DFT results

We ran r²SCAN on Bi at the Σ7 (321)[-111] symmetric tilt grain boundary in bcc Mo (solute coverage of one atom per 0.93 nm²) (remark: not checked against measurements) and found that its free surface segregation energy E_seg (bulk Mo substitutional reference, as-cleaved solute site, exothermic negative) is -3.59 eV.